a-SiO2-coated a-InGaZnO4 (model structure 2), added F atom (bonded to 1 Ga at 2.12 Å, 1 Zn at 2.14 Å and 1 In at 2.20 Å; 3.5 Å into the amorphous InGaZnO4 from the interface) at an O vacancy with added F (charge +1; 3.5 Å into the amorphous InGaZnO4 from the interface) in a stack by PBEsol ΔSCF on HSE06 geometries (remark: atoms' shifts narrowly missed their lab check; one small model of the interface) → XPS binding energy of F 1s from the valence-band edge of amorphous InGaZnO4, with single-line calibration to experiment 684.32 eV